Q: What does PBEsol give for Al in place of Ti in the a-HfO2 stack between TiN(001) electrodes (in the electrode's outer plane at interface 1, at a site bonded to 5 N + 1 O, 8.6×10¹³ per cm²) (remark: one site in one model; not checked against measurements)?
A: The ΔHf at the electrode Fermi level vs. fcc Al and hcp Ti is 1.68 eV.